Calculations on Cu2ZnMnIn2O6 [Pm, No. 6] (start: r²SCAN+U) with spin-polarised G0W0 from r²SCAN+U yield an E(lowest empty d) − E_CBM (G0W0, r2SCAN+U starting point) of 4.15 eV.